{"compound": "GdSF", "space_group": "P4/nmm, tetragonal", "method": "r2SCAN", "mean Gd spin magnetic moment including the spin polarization it induces [μB]": 7}
{"compound": "Zr5Si3P", "space_group": "P63/mcm, hexagonal", "method": "r2SCAN", "formation energy [eV per atom]": -1.03}
{"compound": "Rb3In2Bi3", "space_group": "Cmcm, orthorhombic", "method": "r2SCAN+rVV10", "average Bader volume per Rb atom [Å³]": 30.5, "average Bader volume per In atom [Å³]": 31.1, "average Bader volume per Bi atom [Å³]": 49.9}
{"compound": "Au4In2Ga", "space_group": "Cmcm", "method": "r2SCAN", "formation energy [eV per atom]": -0.13}
{"compound": "Ni2InTe", "space_group": "Pbcm", "method": "r2SCAN", "average Bader volume per Ni atom [Å³]": 13.5, "average Bader volume per In atom [Å³]": 19.5, "average Bader volume per Te atom [Å³]": 23.3}
{"compound": "Li15Si4", "space_group": "I-43d, cubic", "method": "HSE06", "theoretical band-gap energy [eV]": 0.00}
{"compound": "TlCuTc2O8", "space_group": "C2/m", "method": "r2SCAN shifted to the HSE06 gap", "RI (long-wavelength limit)": 2.55, "high-frequency dielectric constant ε∞": 6.53, "refractive index n (λ = 589 nm)": 3.39, "zero-frequency electronic birefringence Δn(0)": 0.325, "double refraction for 589 nm light": 0.984, "direct absorption onset at α = 1 μm⁻¹ [eV]": 1.43}
{"compound": "Sr4RhTi3O12", "space_group": "C2/m, monoclinic", "method": "r2SCAN", "cell volume per atom [Å^3/atom]": 11.9}
{"compound": "MgPtTeO6", "space_group": "P42nm", "method": "HSE06", "theoretical band-gap energy [eV]": 2.36}
{"compound": "Rb2AgCeBr6", "space_group": "P21/c, monoclinic", "method": "r2SCAN+U", "formation energy [eV per atom]": -1.81}
{"compound": "La4AlSn3", "space_group": "Pmm2, orthorhombic", "method": "r2SCAN", "magnitude of the spin contribution to the lanthanum magnetic moment in the presence of SOC [μB]": 0.16}
{"compound": "Ba4SrU3O12", "space_group": "C2, monoclinic", "method": "r2SCAN+U", "total spin moment (SOC included) [μB per formula unit]": 3.78}
{"compound": "TeI3Br", "space_group": "Pmn21, orthorhombic", "method": "r2SCAN+rVV10", "cell volume per atom [Å^3/atom]": 41.3}
{"compound": "RbMgSn", "space_group": "C2/m, monoclinic", "method": "r2SCAN shifted to the HSE06 gap", "RI (long-wavelength limit)": 3.77, "high-frequency dielectric constant ε∞": 14.2, "refractive index n (λ = 589 nm)": 4.02, "zero-frequency electronic birefringence Δn(0)": 0.705, "double refraction for 589 nm light": 0.534, "direct absorption onset at α = 1 μm⁻¹ [eV]": 0.60}
{"compound": "Ac2CuMnO6", "space_group": "C2/m, monoclinic", "method": "r2SCAN+U", "logarithmic volume derivative of the magnetic moment": 0.33, "bulk modulus B [GPa]": 168}
{"compound": "Co2RhTe6", "space_group": "C2/m, monoclinic", "method": "r2SCAN", "net magnetic moment μ [μ_B/atom]": 0.00}